Simulation summary

Calculations on Si on Al's site near the interface of Al2O3 on Si(001) (7.1 Å into the amorphous Al2O3 from interface 2, the lower (001) face of Si against Al2O3, at a site bonded to 5 O) with HISS (remark: one site in one model; shallow levels aren't counted; includes a wider rearrangement of the stack) yield a charge state stable for all Fermi levels in the Si band gap of 1 e.